DFT results

According to r²SCAN, LaRh₂As₂ (lanthanum rhodium arsenide) (#12) has a bulk elastic modulus of 99 GPa.
At the r²SCAN level, Ni₄GaGe₃ (nickel gallium germanide) (#8) shows a bulk elastic modulus of 154 GPa.
According to r²SCAN, AuCrS₂ (gold chromium sulfide) (#166) has a bulk elastic modulus of 88 GPa.
According to r²SCAN, Mn₂FeInC (manganese iron indium carbide) (#123) has a bulk elastic modulus of 130 GPa.
At the r2SCAN+rVV10 level, Mg₂Al₂Po₅ (#164) shows a bulk elastic modulus of 30 GPa.
According to r²SCAN, Ba₂MgIrO₆ (barium magnesium iridium oxide) (#225) has a bulk elastic modulus of 134 GPa.
At the r²SCAN level, Sc₂PtSi₂ (scandium platinum silicide) (#12) shows a bulk elastic modulus of 129 GPa.
According to r²SCAN, intermetallic Pd₅Cu₂Ag (#139) has a bulk elastic modulus of 168 GPa.
According to r2SCAN+U, SrMn3Cr4O12 (Im-3) has a bulk elastic modulus of 217 GPa.
At the r²SCAN level, intermetallic Ca₄Cu₃Ga (#25) shows a bulk elastic modulus of 39 GPa.
At the r2SCAN+rVV10 level, P₄S₁₀ (#2) shows a bulk elastic modulus of 10 GPa.
At the r²SCAN level, Sc₃P (scandium phosphide) (#62) shows a bulk elastic modulus of 78 GPa.
According to r²SCAN, BaAg₂AlS₄ (barium silver aluminum sulfide) (#23) has a bulk elastic modulus of 53 GPa.
According to r²SCAN, Mg2Pd3P2 (C2/m) has a bulk elastic modulus of 117 GPa.
According to r2SCAN+U, CsFe(SO₄)₂ (#147) has a bulk elastic modulus of 29 GPa.
At the r²SCAN level, Pt7Zn3 (C2/m) shows a bulk elastic modulus of 225 GPa.
According to r²SCAN, Ag₅S (silver sulfide) (#65) has a bulk elastic modulus of 95 GPa.
At the r²SCAN level, Hf3Ti3CoTe2 (P-62m) shows a bulk elastic modulus of 128 GPa.
At the r²SCAN level, intermetallic La₂Ni (#12) shows a bulk elastic modulus of 33 GPa.
According to r²SCAN, intermetallic SrNi₆Ga₄ (#187) has a bulk elastic modulus of 131 GPa.
According to r2SCAN+rVV10, InI (Cmcm) has a bulk elastic modulus of 19 GPa.
According to r²SCAN, LaIrF₇ (lanthanum iridium fluoride) (#14) has a bulk elastic modulus of 38 GPa.
At the r2SCAN+rVV10 level, MgAlC (magnesium aluminum carbide) (#166) shows a bulk elastic modulus of 101 GPa.
According to r2SCAN+rVV10, orthorhombic PbBr₂ has a bulk elastic modulus of 27 GPa.
At the r2SCAN+U level, CaCu₃Mn₃RuO₁₂ (#148) shows a bulk elastic modulus of 202 GPa.
According to r²SCAN, BaSnF₆ (barium tin fluoride) (#225) has a bulk elastic modulus of 43 GPa.
According to r²SCAN, intermetallic V₄Ru₅Zn (#123) has a bulk elastic modulus of 244 GPa.
At the r2SCAN+rVV10 level, AgSb4Te7 (P-3m1) shows a bulk elastic modulus of 33 GPa.
According to r²SCAN, YAlB₄ (yttrium aluminum boride) (#55) has a bulk elastic modulus of 182 GPa.
According to r²SCAN, CaGeP (#129) has a bulk elastic modulus of 53 GPa.
According to r²SCAN, intermetallic Li₈Pb₃ (#166) has a bulk elastic modulus of 27 GPa.
At the r²SCAN level, Y2MgPt2 (P4/mbm) shows a bulk elastic modulus of 97 GPa.